Simulation summary

compound; symmetry; system; theory; remark; substitution energy E_sub [eV]
Cu3Au-type Ir3V; -; Cd replacing vanadium, 1 out of 8; rev-vdW-DF2; doubtful: it includes the strain energy of another functional's geometry; 2.9
GaZnMg6; Fmmm, no. 69; In replacing Mg (next to 2 Ga, 8 Mg and 2 Zn), 1 out of 24; GGA-PBEsol; doubtful: it relaxed to a cell whose proportions differ from the given one's by over 8%; -0.1
In2MnZr2S6; C2/m; Zn substituting for In, 1 in 6; HSE06 hybrid DFT; not the ground state; 1.1
Ge7S3SeTe3; P1; Sb substituting for Ge (next to 1 S and 2 Se), 1 in 14; DFT-LDA; doubtful: it includes the strain energy of another functional's geometry; 0.4
Bi2Ge3O9; P6_3/m, no. 176; Ga replacing Ge, 1 out of 6; DFT-LDA; doubtful: it includes the strain energy of another functional's geometry; 1.5
SrI2; Pbca, no. 61; Te replacing I (3-fold site), 1 out of 16; GGA-PBEsol; -; 2.4
Ti3GaO; Cmcm; Mo substituting for Ti (site 2 of 2), 1 in 18; GGA-PBEsol; -; 1.6
Ti5Sn3; P63/mcm; Pb substituting for Ti (8-fold site), 1 in 20; HSE06 hybrid DFT; -; 3.4
AlGa2P2As; P3m1, no. 156; C replacing P (site 3 of 4), 1 out of 12; GGA-PBEsol; doubtful; 2.8
Zn3CdS3Te; Cm, no. 8; N replacing S (site 3 of 3), 1 out of 12; HSE06 hybrid DFT; -; 3.4
Al4NiRh3; P4/mmm, no. 123; Ir replacing Rh (14-fold site), 1 out of 12; HSE06 hybrid DFT; -; 0.4
Ag3SbTe4; Pmn2_1, no. 31; Hf replacing Sb, 1 out of 4; BEEF-vdW; doubtful: it includes the strain energy of another functional's geometry; -1.5